Calculations on LuO8ScTa2 (space group I-4) with PBE yield a calculated E_gap of 3.84 eV. With PET-OMat-S (machine-learned potential), we obtain for CoMg2 (space group P-3m1) an elastic modulus C44 of 18.67 GPa, a Poisson's ratio (Hill) of 0.383, a longitudinal acoustic velocity (polycrystalline average) of 4.607 km/s, a polycrystalline transverse sound velocity of 2.009 km/s and a Debye temperature Θ_D from the average sound velocity of 262.2 K. Calculations on Ge3Si2Sn (space group Imm2) (ε_biax = +2.4% in the (001) plane, all other strains zero) with MACE-MPA-0 (machine-learned potential) yield a lowest ω_opt(Γ) (< 0 if imaginary) of 74.09 cm^-1. Calculations on cadmium diphosphide (CdP2) (space group I4_122) (applied [110]–[001] shear of +4.5%) with PBEsol yield a strain-induced change in total energy of 5.768 meV/atom and a shear stress of 1.880 GPa. Calculations on Ga2AlNAs2 (space group Cm) with PET-OMat-S (machine-learned potential) yield a lowest ω_opt(Γ) (< 0 if imaginary) of 83.42 cm^-1. Calculations on Ag2Al5Ni (space group Pmm2) (+2.4% (001) biaxial strain) with PBEsol yield an average DOS within approximately ±0.2 eV of the Fermi level of 0.319 states/eV per atom and an average in-plane stress (tensile positive) of 3.276 GPa. Calculations on Al2GaPAs2 (space group Imm2) with PET-OMat-S (machine-learned potential) yield an E_f of -0.46 eV per atom. With PBEsol, we obtain for O5TaW (space group Amm2) a longest center-to-vertex distance in the O coordination polyhedron of 2.127 Å. Calculations on Fe3Li4MoP4 (space group Amm2) (-1% (100) biaxial strain) with PBE yield a longest center-to-vertex distance in the P coordination polyhedron of 2.832 Å and a lattice strain Δd/d_0 of the (100) planes of 0.731 %. Calculations on SnCuO2 (space group P4mm) with r2SCAN yield an average DOS within approximately ±0.2 eV of the Fermi level of 0.354 states/eV per atom and a Fermi-surface average of v_F of 3.896 10⁵ m/s. With PBEsol, we obtain for GaIn3P4 (space group R3m) a volume per atom of 24.1 Å^3/atom. With revPBE+D3, we obtain for Cd3HgSTe3 (space group Imm2) a volume per atom of 31.8 Å^3/atom.